Simulation summary

Hf substituting for Zr (next to 3 N) in Zr3CN (space group R3m) (1 in 21) was studied in r2SCAN+D3(BJ), where its DOS within ~0.4 eV of EF equals 0.501 states/eV per atom.
Within r2SCAN+D3(BJ), a neutral Sc-on-Pt antisite (5-fold site) in Sc2Pt3CuSi4 (space group P-4m2) (40-atom cell) is found to have a DOS within ~0.4 eV of EF of 0.410 states/eV per atom.